Calculated properties

r2SCAN gives Pd5ScH2 in Cmmm a density of 9.81 g/cm^3, an E_compound − E_competing phases of -1 meV per atom, a cohesive energy Ec of 4.15 eV atom⁻¹ and a total DOS at the Fermi energy of 0.23 per eV per atom.
optB86b-vdW predicts that Hg3(BF4)F in C2 has a density of 6.10 g/cm^3.
PBEsol predicts that Hg2SrLi2 in I4/mmm has a density of 7.37 g/cm^3 and a total DOS at the Fermi energy of 0.63 per eV per atom.
r2SCAN+rVV10 predicts that Pb2CN2S in C2/m has a density of 7.05 g/cm^3 and a cohesive energy Ec of 4.61 eV atom⁻¹.
r2SCAN+rVV10 predicts that LiAsH2 in P-421m has a density of 2.40 g/cm^3 and a cohesive energy Ec of 2.49 eV atom⁻¹.
optB86b-vdW gives AlCuCl4 in P-42c a density of 2.72 g/cm^3 and an E_compound − E_competing phases of 14 meV per atom.
r2SCAN gives AuLuGe in P63mc a density of 12.35 g/cm^3, an E_compound − E_competing phases of -66 meV per atom, a cohesive energy Ec of 4.70 eV atom⁻¹ and a total DOS at the Fermi energy of 0.11 per eV per atom.
r2SCAN predicts that NaKTeO4 in Pmc21 has a density of 4.10 g/cm^3, an E_compound − E_competing phases of 45 meV per atom and a cohesive energy Ec of 3.73 eV atom⁻¹.